First-principles data

| Crystal | Space group | System | Method | Remark | Surface energy [J m-2] |
|---|---|---|---|---|---|
| Ti5Co4Cu | P4/mmm | (110) surface, 4.1 Å film | PBEsol | - | 1.92 |
| (110)-oriented Ca$_{3}$SnSe$_{4}$ surface | P4/mmm | d$_{slab}$ = 11.8 Å | LDA | doubtful: it includes the strain energy of another functional's geometry | 0.52 |
| (010)-oriented Cs$_{2}$PdS$_{2}$ surface | Cmc2$_{1}$ | d$_{slab}$ = 12.5 Å | r2SCAN+SOC | doubtful: it includes the strain energy of another functional's geometry | 0.46 |
| (110)-oriented Rh$_{2}$Sn surface | Pnma | d$_{slab}$ = 10.0 Å | BEEF-vdW | doubtful: it includes the strain energy of another functional's geometry | 1.58 |
| (11$\bar{2}$0)-oriented Zr$_{4}$C$_{2}$TeSe surface | P$\bar{6}$m2 | d$_{slab}$ = 5.2 Å | MACE-MPA-0 (machine-learned potential) | - | 1.57 |
| (001)-oriented Cs$_{3}$AuGe$_{4}$ surface | Pmmn | d$_{slab}$ = 12.2 Å | r2SCAN+D3(BJ)-ATM | - | 0.50 |
| (110)-oriented InSn$_{2}$Te$_{4}$ surface | I$\bar{4}$2d | d$_{slab}$ = 7.4 Å | MS-PBEl | doubtful: it includes the strain energy of another functional's geometry | 0.19 |
| Fe2IrRh6 | C2/m | (001) surface, 6.4 Å film | LDA | doubtful: it includes the strain energy of another functional's geometry | 2.86 |